Within r²SCAN+rVV10//rev-vdW-DF2, the dissociation of adsorbed HCHO into adsorbed CH₂ and O on Ir(111) with 1.9 preadsorbed Cp ligands per nm² (supercell area of 1.61 nm²) (remark: the same calculation in rev-vdW-DF2 missed its lab check on clean surfaces' barriers; the layer has a lower arrangement that the search missed; the clean surface's cell may differ in width) is found to have an energy of the transition state less that on the clean surface, both relative to the gas of 0.11 eV.